Simulation summary

Formula  System  Theory  Remark  Result
hexagonal BN  C atom occupying a B lattice site (CB), N↑ − N↓ equivalent to 0 μB at q = +1 and 1 μB at q = 0  hybrid DFT (HSE06)  such values missed their lab check  emission width at 0 K (electron capture at charge +1) 0.49 eV; emission width at 0 K (hole capture at charge 0) 0.66 eV
ScF3(100) (6-fold coordinated site)  reaction Sc(OCH3)3* → Sc vacancy + Sc(OCH3)3(g) at a top Sc atom (originally bonded to 6 F), 1.62 nm² surface cell  rev-vdW-DF2//r²SCAN+rVV10  not checked against measurements; includes a rearrangement of the surface; the vacancy's form may be peculiar to r2SCAN+rVV10  desorption energy of the etch product 4.55 eV
MoCl5 adsorbed on aminated monoclinic HfO2(001), with 3.8 bridging NH2 and 3.8 bridging OH per nm²  coverage 0.95 per nm², intact  ωB97M-V//r²SCAN+rVV10  not checked against measurements; partly dissociated, with a bond stretched by over 18%; the surface is metastable, as it has a lower form  adsorption energy (negative if bound) -2.19 eV
initially bare rutile TiO2(110), after replacing 5.2 O per nm² by S  1.15 nm² surface cell  HSE06//r²SCAN+rVV10  sensitive to the slab's thickness  shift of the vacuum level from the unmodified surface (against the potential deep in the slab) 0.50 eV